Formula; Symmetry; System; Method; 300 K Seebeck coefficient when doped to 1e+18 carriers per cubic centimeter [μV K⁻¹]; 300 K Seebeck coefficient when doped to 1e+19 carriers per cubic centimeter [μV K⁻¹]; 300 K Seebeck coefficient when doped to 1e+20 carriers per cubic centimeter [μV K⁻¹]
hexagonal ZnWN2; P63mc, hexagonal; p-type conduction; HSE06 with spin–orbit coupling; 397; 205; 61